{"compound": "Hf2MnOs3", "space_group": "R-3m", "method": "PBEsol+DMFT", "long-time d-shell moment in the paramagnet (maximum over sites) [μ_B]": 1.772, "largest instantaneous d-shell moment m_inst [μ_B]": 2.571, "mass enhancement factor": 2.282}
{"compound": "Ru3Ga", "space_group": "Pm-3m", "method": "PBEsol+DMFT", "long-time d-shell moment in the paramagnet (maximum over sites) [μ_B]": 0.279, "largest instantaneous d-shell moment m_inst [μ_B]": 1.584, "mass enhancement factor": 1.360}
{"compound": "MnRuCoGa", "space_group": "R3m", "system": "on the lattice of MnRuIrGa", "method": "PBEsol+DMFT", "long-time d-shell moment in the paramagnet (maximum over sites) [μ_B]": 3.279, "largest instantaneous d-shell moment m_inst [μ_B]": 3.508}
{"compound": "L12 FePt3", "system": "+1.6% uniaxial strain along [111], other dimensions held", "method": "PBEsol+DMFT", "remark": "not the ground state", "long-time d-shell moment in the paramagnet (maximum over sites) [μ_B]": 2.950, "largest instantaneous d-shell moment m_inst [μ_B]": 3.081}